compound & system & theory & remark & result \\
\hline
amorphous SiO2 with 4.1 OH per 100 Å² of surface & reaction O-[C3H9Si]* + InCp → O-In* + [C3H9Si]C5H5 (InCp = (cyclopentadienyl)indium) at a full inhibitor layer of (dimethylamino)trimethylsilane (bound by SiMe3(NMe2) + H* → SiC3H9* + C2H7N; 2.8 per nm²), 1.45 nm² surface unit cell & r2SCAN+rVV10 & not checked against measurements; one patch of a glass that a learned potential made; the slab has a lower form & TS energy relative to separated reactants 2.07 eV; activation energy from the adsorbed state 2.51 eV; E(adsorbed products) − E(separated reactants) 0.78 eV; reaction energy to the fully separated products, referenced to the separated reactants 1.25 eV \\
amorphous Si3N4 with 4.3 NH2 and 4.3 NH per nm² & reaction [C2F3O2]* + MoO2Cl2 → Cl* + [C2F3O2]MoO2Cl at a full inhibitor layer of CF3COOH (bound by CF3COOH + NH2* → C2O2F3* + NH3; 3.4 per nm²), less one molecule per cell,, 1.16 nm² cell & optB88-vdW//r2SCAN+rVV10 & not checked against measurements; its edge-sharing tetrahedra may be unusually reactive; one patch of a glass that a learned potential made; the slab has a lower form & TS energy relative to separated reactants 0.95 eV; activation energy from the adsorbed state 1.96 eV; E(adsorbed products) − E(separated reactants) -0.01 eV; reaction energy to the fully separated products, referenced to the separated reactants 0.69 eV \\
amorphous Al2O3 with 7.2 OH per nm² & reaction [C2H3O2]* + Mo(PhEt)2 → [C2H3O2]Mo(PhEt)* + PhEt (Mo(PhEt)2 = bis(ethylbenzene)molybdenum) at a full inhibitor layer of acetic acid (bound by AcOH + OH* → C2H3O2* + H2O; 5.4 per nm²), 1.11 nm² cell & HSE06-D3(BJ)//r2SCAN+rVV10 & not checked against measurements; an unconfirmed saddle; one patch of a glass that a learned potential made; the reference layer relaxed to a lower form; the slab has a lower form & TS energy relative to separated reactants 0.78 eV; activation energy from the adsorbed state 1.57 eV \\
bare W(110) & reaction Hf(NO3)4 → HfN4O12* (with its ring open) at a full inhibitor layer of acetic acid (bound by AcOH → C2H3O2* + ½ H2; 7.4 per nm²), 1.48 nm² cell & rev-vdW-DF2//r2SCAN+rVV10 & not checked against measurements; a higher saddle may lie on the way; an unconfirmed saddle; its electronic state is in doubt; other bonds change too; the inhibitors move aside, over an unknown barrier & TS energy relative to separated reactants -0.30 eV \\
Ru (0001), bare & reaction AlMe2(OiPr) → AlMe(OiPr)* + Me* (AlMe2(OiPr) = isopropoxodimethylaluminium) at a full inhibitor layer of butanethiol (bound by BuSH → C4H9S* + ½ H2; 5.7 per nm²), less one molecule per cell,, 1.57 nm² surface unit cell & rev-vdW-DF2//r2SCAN+rVV10 & not checked against measurements; the top may be a constrained point on the way into the layer & TS energy relative to separated reactants -0.18 eV \\